Computed values

Task: estimate the rev-vdW-DF2 result for the reaction Mo((CH3)3CN)2(N(CH3)2)(NH2)* → Mo((CH3)3CN)2(NH2)* + N(CH3)2* on Mo/N-terminated β-Mo2N(001) (remark: this method missed its lab check; the program warned about an electronic state).
Answer: activation energy (Ea) relative to the adsorbed reactant state 1.23 eV

Q: What does r²SCAN give for a Ge vacancy in α-quartz germanium dioxide (charge -4) (remark: such values missed their lab check; an unsure alignment)?
A: The O 1s XPS binding energy shift from the pristine host (initial-state approximation, one atom 4.7 Å away from the defect center) is -2.60 eV, the initial-state O 1s ΔBE referenced to the defect-free host (1 atom, distance to defect center 4.8 Å, algebraic minimum over 2 nonequivalent sites at that distance) is -2.67 eV, the initial-state O 1s core-level binding energy shift relative to the pristine crystal for an atom 4.8 Å from the defect center (higher value of 2 inequivalent site types at that distance) is -2.38 eV, the initial-state O 1s ΔBE referenced to the defect-free host (1 atom, distance to defect center 6.1 Å, algebraic minimum over 2 nonequivalent sites at that distance) is -2.57 eV and the initial-state O 1s core-level binding energy shift relative to the pristine crystal for an atom 6.1 Å from the defect center (higher value of 2 inequivalent site types at that distance) is -2.50 eV.